Computed values

formula  space group  theory  result
FeGaAl  #47  DFT-r2SCAN  interband ε2 (0.5 eV) 41; interband ε2 (0.75 eV) 33; interband ε2 (1 eV) 28; interband ε2 (1.25 eV) 25; interband ε2 (1.5 eV) 21; interband ε2 (2 eV) 19
V3ZnN  #63  DFT-r2SCAN  interband ε2 (3 eV) 18; interband ε2 (5 eV) 7.7
LaScPt2Ga2  #164  DFT-r2SCAN  interband ε2 (3 eV) 13; interband ε2 (5 eV) 8.5
Ca2In  #62  DFT-r2SCAN  interband ε2 (3 eV) 5.4; interband ε2 (5 eV) 3.6